According to r2SCAN, the (110) face of orthorhombic perovskite NaTaO$_3$ in Pnma has a specific surface energy of 1.1 J/m². According to LDA, Pd$_5$Al$_2$Si in Pbam has a cell volume per atom of 14 Å3/atom.